Simulation summary

InAg in Pmma by r2SCAN+SOC (remark: doubtful: it includes the strain energy of another functional's geometry) → mixing energy relative to Ag and In in the P63/mmc structure -12.92 meV atom⁻¹
In7Ag in P-6m2 by DFT (r2SCAN) (remark: doubtful: the cell and its end members may not have kept one structure) → mixing energy relative to Ag and In in the P63/mmc structure 41.35 meV atom⁻¹